Calculated properties

According to r²SCAN+rVV10, rhombohedral Ba$_3$CeScS$_6$ in R-3c has a volume of 27.0 Å³/atom.

According to r2SCAN meta-GGA, tetragonal Ti$_5$Ir$_4$Zn in P4/mmm has a volume of 15.0 Å³/atom.

At the r2SCAN meta-GGA level, WRu2Be in Fm-3m shows a volume of 13.1 Å³/atom.

According to r2SCAN meta-GGA, La3RhZn in Fmmm has a volume of 26.6 Å³/atom.